Simulation summary

r2SCAN with half a core hole gives an O atom (neighbours Ga at 1.92 Å (which has 5 O), Zn at 1.98 Å (5 O), In at 2.08 Å (6 O)) in amorphous InGaZnO4 (cooled at 270 K/ps) (defect-free, quenched sample 8, 1 eV broadening, energy scale calibrated to ZnO's measured peak) (remark: not checked against measurements; a learned potential made the glass) a peak cross-section of the O K-edge absorption (1st of 4 peaks) of 0.84 Mb, a peak cross-section of the O K-edge absorption (2nd of 4 peaks) of 0.92 Mb, a peak cross-section of the O K-edge absorption (3rd of 4 peaks) of 0.99 Mb and a peak cross-section of the O K-edge absorption (4th of 4 peaks) of 0.85 Mb.

r2SCAN with a full core hole predicts that an O atom (neighbours Ga at 1.81 Å (which has 4 O), Zn at 1.91 Å (4 O), Zn at 1.93 Å (4 O); 3.76 Å from the defect) at an O vacancy (charge 0; the missing O was bonded to 2 Ga and 1 Zn; nearest metals Ga at 1.6 Å, Ga at 1.6 Å, Zn at 2.9 Å, Zn at 3.4 Å and Zn at 3.4 Å) in amorphous Ga-Zn mixed oxide with a molar Ga-to-Zn ratio of 1:2 (1 eV smearing, energy calibration from the experimental ZnO peak position) (remark: not checked against measurements; a learned potential made the glass; includes a lasting rearrangement of the glass) has a peak cross-section of the O K-edge absorption (1st of 2 peaks) of 1.31 Mb and a peak cross-section of the O K-edge absorption (2nd of 2 peaks) of 0.44 Mb.

r2SCAN with a full core hole gives the mean spectrum of 8 random O atoms in amorphous In-Ga mixed oxide with a molar In-to-Ga ratio of 1:5 (defect-free quenched configuration #8, spectral broadening 1 eV, measured ZnO peak used as the energy calibration standard) (remark: not checked against measurements; a learned potential made the glass) a peak cross-section of the O K-edge absorption (the only peak) of 1.10 Mb.

r2SCAN with half a core hole gives an O atom (neighbours Ga at 1.88 Å (which has 4 O), In at 2.13 Å (5 O), In at 2.23 Å (5 O), In at 2.53 Å (6 O); 1.82 Å from the defect) at an O vacancy (charge +2; the missing O was bonded to 1 In and 2 Ga; nearest metals Ga at 2.1 Å, Ga at 2.2 Å, In at 2.3 Å, Ga at 3.2 Å and In at 3.5 Å) in amorphous In-Ga oxide (In:Ga = 2:1) (1 eV broadening, energy scale calibrated to ZnO's measured peak) (remark: not checked against measurements; a learned potential made the glass) a peak cross-section of the O K-edge absorption (1st of 2 peaks) of 1.76 Mb and a peak cross-section of the O K-edge absorption (2nd of 2 peaks) of 0.80 Mb.

r2SCAN with half a core hole predicts that an O atom (neighbours Ga at 1.86 Å (which has 5 O), Ga at 1.90 Å (4 O), Zn at 2.04 Å (4 O), Zn at 2.17 Å (4 O)) in amorphous Ga-Zn mixed oxide with a molar Ga-to-Zn ratio of 1:5 (defect-free quenched configuration #6, spectral broadening 1 eV, measured ZnO peak used as the energy calibration standard) (remark: not checked against measurements; a learned potential made the glass) has a peak cross-section of the O K-edge absorption (1st of 2 peaks) of 1.46 Mb and a peak cross-section of the O K-edge absorption (2nd of 2 peaks) of 0.68 Mb.

r2SCAN with a full core hole predicts that an O atom (neighbours Ga at 1.82 Å (which has 4 O), Zn at 1.93 Å (4 O), In at 2.04 Å (5 O)) in amorphous mixed oxide of indium, gallium and zinc in the atomic proportions 1:1:2 (defect-free quenched configuration #5, spectral broadening 1 eV, measured ZnO peak used as the energy calibration standard) (remark: not checked against measurements; a learned potential made the glass) has a peak cross-section of the O K-edge absorption (1st of 3 peaks) of 0.83 Mb, a peak cross-section of the O K-edge absorption (2nd of 3 peaks) of 0.82 Mb and a peak cross-section of the O K-edge absorption (3rd of 3 peaks) of 0.80 Mb.

r2SCAN with half a core hole predicts that an O atom (neighbours Zn at 1.94 Å (which has 4 O), Zn at 2.00 Å (4 O), Zn at 2.09 Å (5 O), In at 2.17 Å (5 O)) in amorphous In-Zn mixed oxide with a molar In-to-Zn ratio of 1:5 (defect-free quenched configuration #2, spectral broadening 1 eV, measured ZnO peak used as the energy calibration standard) (remark: not checked against measurements; a learned potential made the glass) has a peak cross-section of the O K-edge absorption (1st of 3 peaks) of 0.87 Mb, a peak cross-section of the O K-edge absorption (2nd of 3 peaks) of 0.89 Mb and a peak cross-section of the O K-edge absorption (3rd of 3 peaks) of 0.81 Mb.

r2SCAN with a full core hole predicts that an O atom (of a hydroxyl; neighbours Ga at 1.85 Å (which has 4 O), In at 2.22 Å (6 O); H at 0.969 Å; 0.97 Å from the defect) at interstitial H (charge +1; as a hydroxyl; nearest metals Ga at 2.5 Å, In at 2.7 Å, Ga at 2.8 Å, In at 3.1 Å and Ga at 3.2 Å) in amorphous mixed oxide of indium, gallium and zinc in the atomic proportions 1:4:1 (1 eV smearing, energy calibration from the experimental ZnO peak position) (remark: not checked against measurements; a learned potential made the glass) has a peak cross-section of the O K-edge absorption (1st of 2 peaks) of 1.48 Mb and a peak cross-section of the O K-edge absorption (2nd of 2 peaks) of 1.06 Mb.

r2SCAN with a full core hole predicts that an O atom (neighbours Ga at 1.83 Å (which has 4 O), Ga at 1.87 Å (4 O), Zn at 2.07 Å (4 O)) in amorphous Ga-Zn mixed oxide with a molar Ga-to-Zn ratio of 1:1 (defect-free quenched configuration #6, spectral broadening 1 eV, measured ZnO peak used as the energy calibration standard) (remark: not checked against measurements; a learned potential made the glass) has a peak cross-section of the O K-edge absorption (the only peak) of 1.40 Mb.

r2SCAN with a full core hole gives an O atom (neighbours Ga at 1.83 Å (which has 4 O), Ga at 1.90 Å (4 O), Zn at 1.95 Å (4 O)) in amorphous Ga-Zn mixed oxide with a molar Ga-to-Zn ratio of 5:1 (defect-free quenched configuration #7, spectral broadening 1 eV, measured ZnO peak used as the energy calibration standard) (remark: not checked against measurements; a learned potential made the glass) a peak cross-section of the O K-edge absorption (the only peak) of 1.18 Mb.

LAK with a full core hole on r2SCAN geometries predicts that an O atom (of a hydroxyl; neighbours Ga at 1.92 Å (which has 5 O), Ga at 2.04 Å (5 O); H at 0.973 Å; 0.97 Å from the defect) at interstitial H (charge +1; as a hydroxyl; nearest metals Ga at 2.4 Å, Ga at 2.4 Å, Ga at 2.7 Å, Ga at 2.8 Å and Ga at 3.0 Å) in amorphous In-Ga mixed oxide with a molar In-to-Ga ratio of 1:2 (1 eV smearing, energy calibration from the experimental ZnO peak position) (remark: not checked against measurements; a learned potential made the glass; includes a lasting rearrangement of the glass) has a peak cross-section of the O K-edge absorption (1st of 2 peaks) of 1.38 Mb and a peak cross-section of the O K-edge absorption (2nd of 2 peaks) of 0.94 Mb.

LAK with a full core hole on r2SCAN geometries gives an O atom (of a hydroxyl; neighbours Ga at 1.95 Å (which has 4 O), In at 2.20 Å (5 O), In at 2.35 Å (6 O); H at 0.990 Å; 0.99 Å from the defect) at interstitial H (charge +1; as a hydroxyl; nearest metals Ga at 2.4 Å, In at 2.5 Å, In at 2.8 Å, In at 2.9 Å and In at 3.0 Å) in amorphous mixed oxide of indium, gallium and zinc in the atomic proportions 3:2:1 (1 eV smearing, energy calibration from the experimental ZnO peak position) (remark: not checked against measurements; a learned potential made the glass) a peak cross-section of the O K-edge absorption (the only peak) of 1.42 Mb.

LAK with a full core hole on r2SCAN geometries predicts that an O atom (neighbours Zn at 1.99 Å (which has 4 O), Zn at 2.03 Å (4 O), Zn at 2.05 Å (4 O), In at 2.11 Å (5 O)) in amorphous In-Ga-Zn oxide (In:Ga:Zn = 1:3:2) (defect-free, quenched sample 5, 1 eV broadening, energy scale calibrated to ZnO's measured peak) (remark: not checked against measurements; a learned potential made the glass) has a peak cross-section of the O K-edge absorption (1st of 3 peaks) of 0.88 Mb, a peak cross-section of the O K-edge absorption (2nd of 3 peaks) of 0.89 Mb and a peak cross-section of the O K-edge absorption (3rd of 3 peaks) of 0.43 Mb.

r2SCAN with half a core hole predicts that an O atom (neighbours Zn at 1.97 Å (which has 5 O), In at 2.12 Å (5 O), In at 2.14 Å (5 O), Zn at 2.27 Å (5 O)) in amorphous mixed oxide of indium, gallium and zinc in the atomic proportions 5:1:3 (defect-free quenched configuration #6, spectral broadening 1 eV, measured ZnO peak used as the energy calibration standard) (remark: not checked against measurements; a learned potential made the glass) has a peak cross-section of the O K-edge absorption (1st of 3 peaks) of 0.90 Mb, a peak cross-section of the O K-edge absorption (2nd of 3 peaks) of 0.71 Mb and a peak cross-section of the O K-edge absorption (3rd of 3 peaks) of 0.95 Mb.

LAK with a full core hole on r2SCAN geometries gives an O atom (neighbours In at 2.06 Å (which has 5 O), Zn at 2.13 Å (5 O), In at 2.15 Å (6 O), In at 2.29 Å (7 O)) in amorphous mixed oxide of indium, gallium and zinc in the atomic proportions 4:1:1 (defect-free quenched configuration #7, spectral broadening 1 eV, measured ZnO peak used as the energy calibration standard) (remark: not checked against measurements; a learned potential made the glass) a peak cross-section of the O K-edge absorption (1st of 2 peaks) of 1.06 Mb and a peak cross-section of the O K-edge absorption (2nd of 2 peaks) of 0.76 Mb.

r2SCAN with half a core hole predicts that an O atom (neighbours Zn at 2.12 Å (which has 5 O), In at 2.12 Å (6 O), In at 2.13 Å (6 O), Zn at 2.14 Å (6 O)) in amorphous mixed oxide of indium, gallium and zinc in the atomic proportions 3:1:1 (defect-free quenched configuration #8, spectral broadening 1 eV, measured ZnO peak used as the energy calibration standard) (remark: not checked against measurements; a learned potential made the glass) has a peak cross-section of the O K-edge absorption (1st of 2 peaks) of 0.87 Mb and a peak cross-section of the O K-edge absorption (2nd of 2 peaks) of 1.44 Mb.

LAK with a full core hole on r2SCAN geometries predicts that an O atom (neighbours Ga at 1.79 Å (which has 4 O), In at 2.08 Å (5 O), In at 2.11 Å (6 O)) in amorphous In-Ga-Zn oxide (In:Ga:Zn = 2:3:1) (defect-free, quenched sample 8, 1 eV broadening, energy scale calibrated to ZnO's measured peak) (remark: not checked against measurements; a learned potential made the glass) has a peak cross-section of the O K-edge absorption (1st of 3 peaks) of 1.11 Mb, a peak cross-section of the O K-edge absorption (2nd of 3 peaks) of 0.82 Mb and a peak cross-section of the O K-edge absorption (3rd of 3 peaks) of 0.54 Mb.

LAK with a full core hole on r2SCAN geometries gives an O atom (neighbours Ga at 1.90 Å (which has 4 O), In at 2.12 Å (5 O), In at 2.29 Å (6 O), In at 2.32 Å (5 O)) in amorphous mixed oxide of indium, gallium and zinc in the atomic proportions 2:1:1 (defect-free quenched configuration #5, spectral broadening 1 eV, measured ZnO peak used as the energy calibration standard) (remark: not checked against measurements; a learned potential made the glass) a peak cross-section of the O K-edge absorption (1st of 3 peaks) of 1.08 Mb, a peak cross-section of the O K-edge absorption (2nd of 3 peaks) of 1.08 Mb and a peak cross-section of the O K-edge absorption (3rd of 3 peaks) of 0.72 Mb.

LAK with a full core hole on r2SCAN geometries predicts that an O atom (neighbours Ga at 1.87 Å (which has 3 O), Ga at 1.88 Å (5 O), Ga at 1.98 Å (5 O); 3.06 Å from the defect) at an O vacancy (charge 0; the missing O was bonded to 3 Ga; nearest metals Ga at 1.4 Å, Ga at 1.6 Å, Ga at 2.0 Å, Zn at 3.4 Å and Ga at 3.5 Å) in amorphous Ga-Zn mixed oxide with a molar Ga-to-Zn ratio of 2:1 (1 eV smearing, energy calibration from the experimental ZnO peak position) (remark: not checked against measurements; a learned potential made the glass) has a peak cross-section of the O K-edge absorption (1st of 5 peaks) of 0.75 Mb, a peak cross-section of the O K-edge absorption (2nd of 5 peaks) of 0.72 Mb, a peak cross-section of the O K-edge absorption (3rd of 5 peaks) of 0.91 Mb, a peak cross-section of the O K-edge absorption (4th of 5 peaks) of 0.71 Mb and a peak cross-section of the O K-edge absorption (5th of 5 peaks) of 0.40 Mb.

r2SCAN with a full core hole gives an O atom (neighbours Ga at 1.94 Å (which has 4 O), Ga at 1.95 Å (4 O), Ga at 2.17 Å (5 O), In at 2.25 Å (5 O)) in amorphous In-Ga oxide (In:Ga = 1:1) (defect-free, quenched sample 8, 1 eV broadening, energy scale calibrated to ZnO's measured peak) (remark: not checked against measurements; a learned potential made the glass) a peak cross-section of the O K-edge absorption (1st of 2 peaks) of 1.59 Mb and a peak cross-section of the O K-edge absorption (2nd of 2 peaks) of 0.85 Mb.

r2SCAN with a full core hole predicts that an O atom (neighbours Zn at 1.92 Å (which has 4 O), Zn at 1.93 Å (4 O), In at 2.08 Å (6 O)) in amorphous In-Zn mixed oxide with a molar In-to-Zn ratio of 1:2 (defect-free quenched configuration #4, spectral broadening 1 eV, measured ZnO peak used as the energy calibration standard) (remark: not checked against measurements; a learned potential made the glass) has a peak cross-section of the O K-edge absorption (1st of 3 peaks) of 0.91 Mb, a peak cross-section of the O K-edge absorption (2nd of 3 peaks) of 0.76 Mb and a peak cross-section of the O K-edge absorption (3rd of 3 peaks) of 0.56 Mb.

r2SCAN with half a core hole gives an O atom (neighbours Zn at 1.90 Å (which has 4 O), Zn at 1.97 Å (4 O), Zn at 2.01 Å (4 O), In at 2.07 Å (5 O); 2.3 Å from the defect) at an O vacancy (charge +2; the missing O was bonded to 2 In and 2 Zn; nearest metals In at 2.2 Å, Zn at 2.3 Å, Zn at 2.5 Å, In at 2.7 Å and Zn at 2.9 Å) in amorphous In-Zn mixed oxide with a molar In-to-Zn ratio of 1:1 (1 eV smearing, energy calibration from the experimental ZnO peak position) (remark: not checked against measurements; a learned potential made the glass; includes a lasting rearrangement of the glass) a peak cross-section of the O K-edge absorption (1st of 4 peaks) of 0.88 Mb, a peak cross-section of the O K-edge absorption (2nd of 4 peaks) of 1.11 Mb, a peak cross-section of the O K-edge absorption (3rd of 4 peaks) of 0.81 Mb and a peak cross-section of the O K-edge absorption (4th of 4 peaks) of 0.46 Mb.

r2SCAN with half a core hole gives an O atom (neighbours In at 2.13 Å (which has 6 O), In at 2.19 Å (6 O), In at 2.25 Å (6 O), In at 2.28 Å (6 O)) in amorphous In₂O₃ (defect-free quenched configuration #7, spectral broadening 1 eV, measured ZnO peak used as the energy calibration standard) (remark: not checked against measurements; a learned potential made the glass) a peak cross-section of the O K-edge absorption (1st of 2 peaks) of 0.98 Mb and a peak cross-section of the O K-edge absorption (2nd of 2 peaks) of 1.29 Mb.

LAK with a full core hole on r2SCAN geometries predicts that an O atom (neighbours Ga at 1.91 Å (which has 5 O), In at 2.07 Å (5 O), In at 2.25 Å (6 O)) in amorphous In-Ga-Zn oxide (In:Ga:Zn = 10:1:1) (defect-free, quenched sample 6, 1 eV broadening, energy scale calibrated to ZnO's measured peak) (remark: not checked against measurements; a learned potential made the glass) has a peak cross-section of the O K-edge absorption (1st of 2 peaks) of 1.03 Mb and a peak cross-section of the O K-edge absorption (2nd of 2 peaks) of 0.69 Mb.

LAK with a full core hole on r2SCAN geometries gives an O atom (of a hydroxyl; neighbours In at 2.17 Å (which has 6 O), In at 2.25 Å (6 O), In at 2.25 Å (5 O); H at 0.987 Å; 0.99 Å from the defect) at interstitial H (charge +1; as a hydroxyl; nearest metals In at 2.6 Å, In at 2.7 Å, In at 2.7 Å, In at 2.8 Å and In at 2.8 Å) in amorphous In-Zn mixed oxide with a molar In-to-Zn ratio of 5:1 (1 eV smearing, energy calibration from the experimental ZnO peak position) (remark: not checked against measurements; a learned potential made the glass) a peak cross-section of the O K-edge absorption (1st of 2 peaks) of 1.25 Mb and a peak cross-section of the O K-edge absorption (2nd of 2 peaks) of 1.22 Mb.

r2SCAN with a full core hole gives an O atom (of a hydroxyl; neighbours Zn at 1.96 Å (which has 4 O), Zn at 2.00 Å (4 O), Zn at 2.21 Å (4 O); H at 0.979 Å; 0.98 Å from the defect) at interstitial H (charge +1; as a hydroxyl; nearest metals Zn at 2.4 Å, Zn at 2.4 Å, Zn at 2.6 Å, Ga at 2.8 Å and Zn at 2.8 Å) in amorphous mixed oxide of indium, gallium and zinc in the atomic proportions 1:3:6 (1 eV smearing, energy calibration from the experimental ZnO peak position) (remark: not checked against measurements; a learned potential made the glass; includes a lasting rearrangement of the glass) a peak cross-section of the O K-edge absorption (the only peak) of 1.45 Mb.